Computed values

the Bethe-Salpeter equation (on r2SCAN's bands) run on Cs2LiVO4 (Cmc2_1), gap: G0W0 finished: lowest singlet exciton binding energy from the Bethe–Salpeter equation = 2.717 eV, first bright exciton energy above S1 = 363 meV, energy spacing from the lowest singlet exciton (S1) to the first nondark one = 99 meV, total oscillator strength of the lowest bright exciton = 0.29 per nm³, lowest bright exciton oscillator strength for optimally polarised light = 0.9 per nm³, exciton singlet–triplet splitting = 330.0 meV
HSE06 run on GaBAs2 (I-42d) finished: theoretical direct band gap = 1.63 eV
r2SCAN run on LuCoAl5 (P4/mmm) finished: total magnetic moment per atom = 0.0 μ_B/atom
LDA run on SiP2 (P-42_1m) finished: absorption length at 30.4 nm (TDDFT) = 253.2 nm, absorption length at 58.4 nm (TDDFT) = 43.9 nm, TDDFT reflectance at 30.4 nm = 0.20 %, TDDFT reflectance at 58.4 nm = 7.9 %, ratio of the absorption depth at 30.4 nm to that at 58.4 nm = 5.8
HSE06 run on Ag3CuS2 (Pmmn) finished: theoretical Eg = 1.1 eV [lab value: Ag3CuS2 (jalpaite, I41/amd): band gap 1.05 eV (298 K, direct)]
LDA run on KNbSiO5 (P4_1) finished: total magnetic moment per atom = 0.0 μ_B/atom
r2SCAN run on HgTeO3 (Pnma) finished: total magnetic moment per atom = 0.0 μ_B/atom
r2SCAN run on Mo2OsB2 (Pnnm) finished: theoretical Eg = 0.0 eV
LDA run on Li5Pt2 (P4/mbm) finished: formation energy from the elements = -0.5 eV per atom
PBEsol run on Lu2Rh2Pb (Cmmm) finished: current spin polarisation (positive for majority spin) = 0.0 %, plasma frequency spread Δωp (max − min) = 0.84 eV
r2SCAN+rVV10 run on BiPdNbO5 (Pm) (remark: or more) finished: largest principal effective mass of holes = 50 m_e
r2SCAN run on Ru2Ir7C (P-3m1) finished: TDDFT reflectance at 58.4 nm = 32.0 %, TDDFT reflectance at 30.4 nm = 2.37 %, absorption length at 58.4 nm (TDDFT) = 3.6 nm, absorption length at 30.4 nm (TDDFT) = 14.4 nm
a learned potential, harmonic, on a structure that the potential relaxed and DFT didn't run on ZrRuAs (P-62m) finished: lowest Γ-point optical phonon frequency from a machine-learned potential (negative if imaginary) = 49 cm-1, highest Γ-point phonon frequency without LO-TO splitting (machine-learning potential) = 271 cm-1, minimum phonon frequency over cell-doubling q-points with a machine-learned interatomic potential (negative values denote imaginary frequencies) = 67 cm-1, largest imaginary phonon frequency from a machine-learning potential (given as negative, 0 if none) = 0 cm-1, maximum phonon frequency (machine-learning potential) = 294 cm-1, average phonon frequency from a machine-learning interatomic potential = 180 cm-1
r2SCAN with independent particles and HSE06's gap, where absorption reaches 1 per μm run on NbSe2Cl2 (C2/m), gap: HSE06, wavelength: 589, thickness: 500 (remark: by direct transitions alone, 0.28 eV above the indirect gap) finished: threshold energy hν for an absorption coefficient of 1 per micron = 2.08 eV
r2SCAN+rVV10 run on KCo2As2 (I4/mmm) finished: total magnetic moment per atom = 0.0 μ_B/atom
r2SCAN, of the electrons alone run on NaCl-type CuBr finished: optical anisotropy Δn = 0.000, index of refraction (n) = 2.642 [lab value: CuBr (F-43m): refractive index 2.12 (printed as n_e)]
r2SCAN+rVV10 run on Sn4Br7Cl (Pm) finished: formation energy from the elements = -0.9 eV per atom
r2SCAN+U run on ScCrO3 (Pnma) finished: cell volume per atom = 10 Å3/atom
r2SCAN+rVV10 run on CuBe2AlTe4 (I-4) (remark: without LO-TO splitting) finished: ω_max(Γ) = 479 cm-1
r2SCAN run on LuCoIn5 (P4/mmm) finished: formation energy from the elements = -0.2 eV per atom
r2SCAN, for the best-conducting or the mean polarisation run on Ca2ThS3 (P-3m1) (remark: above a zero of ε1 at 1.88 eV that is too damped to count) finished: lowest plasmon energy (best-conducting or mean polarization) = 11.91 eV
r2SCAN+D4 run on BiI3 (Pnma) finished: electron band mass = 0.64 m_e
r2SCAN+rVV10 run on Ge6SiAs4 (Cm) finished: total magnetic moment per atom = 0.0 μ_B/atom
r2SCAN+rVV10 run on Be(BF4)F (P21) finished: formation energy from the elements = -3.2 eV per atom